DFT results

compound & space group & system & method & remark & result \\
\hline
reaction Mo(PhEt)2* → Mo(cyclo[C(CHCH3)CHCHCHCHCH])(PhEt)* + H* on Mo(321) & - & PhEt: ethylbenzene & RPBE//rev-vdW-DF2 & - & energy barrier for the surface reaction from the adsorbed initial state 0.77 eV; transition-state energy relative to the gas-phase reactant -2.12 eV \\
Si(110), with one H on each top Si atom & - & reaction Si-H* + aniline → Si-NHPh* + H2, 1.25 nm² cell, gas at 10 Pa & transition-state theory on ωB97M-V//r2SCAN+rVV10 & r2SCAN+rVV10 missed its lab check on sticking probabilities; with estimated vibrations & log10 of net reaction events per site per second at 150 °C, disregarding competing reactions -22.0; log10 of net reaction events per site per second at 250 °C, disregarding competing reactions -18.0; log10 of net reaction events per site per second at 350 °C, disregarding competing reactions -15.2; log10 of net reaction events per site per second at 450 °C, disregarding competing reactions -13.2 \\
SiC & P6$_3$mc & Ti_Si at a 90° Si-core Shockley partial on the (0001) basal plane, 4H polytype, Burgers vector 1/3⟨1-100⟩, line along ⟨11-20⟩, glide plane (0001), core structure: glide set, with the single-period reconstruction, one defect per 12.3 Å of line & r²SCAN & not checked against measurements & Fermi level above the bulk VBM at which the defect at the core changes between charge states +2 and +1 0.61 eV; Fermi level above the bulk VBM at which the defect at the core changes between charge states +1 and 0 0.91 eV \\
InH$_3$⁻ + CO⁺ ion-pair channel of gas-phase InH$_3$(CO) under electron impact & - & - & CCSD(T)//ωB97X-D3(BJ) & not checked against measurements & thermochemical reaction threshold ΔE(0 K) 13.66 eV \\